{"formula": "scandium tin oxide Sc2SnO5", "sg": "Cmc2_1", "xc": "r²SCAN+rVV10", "formation enthalpy [eV per atom]": -3.12}
{"formula": "cobalt germanide Co8Ge", "sg": "I4/mmm", "xc": "DFT (PBEsol)", "formation enthalpy [eV per atom]": -0.05}
{"formula": "intermetallic TiMoPt2", "sg": "P4/nmm", "xc": "r2SCAN meta-GGA", "formation enthalpy [eV per atom]": -0.64}
{"formula": "gallium hafnium nitride GaHfN2", "sg": "P2/m", "xc": "r2SCAN meta-GGA", "formation enthalpy [eV per atom]": -1.25}
{"formula": "thallium tin sulfide Tl4SnS3", "sg": "Cm", "xc": "r²SCAN+rVV10", "formation enthalpy [eV per atom]": -0.42}
{"formula": "NbSbSe4", "sg": "P-6m2", "xc": "r²SCAN+rVV10", "formation enthalpy [eV per atom]": -0.45}
{"formula": "lanthanum bismuth tin sulfide LaBiSnS5", "sg": "Pmc2_1", "xc": "r²SCAN+rVV10", "formation enthalpy [eV per atom]": -1.12}
{"formula": "intermetallic Co4Ni", "sg": "R-3m", "xc": "r2SCAN meta-GGA", "formation enthalpy [eV per atom]": 0.00}
{"formula": "AlSc3Fe3MnY8O24", "sg": "Cc", "xc": "r2SCAN meta-GGA", "formation enthalpy [eV per atom]": -3.31}
{"formula": "yttrium molybdenum nitride Y2MoN4", "sg": "Pnma", "xc": "r2SCAN meta-GGA", "formation enthalpy [eV per atom]": -1.44}
{"formula": "gallium tantalum oxide Ga2TaO5", "sg": "P-1", "xc": "r2SCAN meta-GGA", "formation enthalpy [eV per atom]": -2.42}
{"formula": "Ti3BC", "sg": "Cmcm", "xc": "r2SCAN meta-GGA", "formation enthalpy [eV per atom]": -0.73}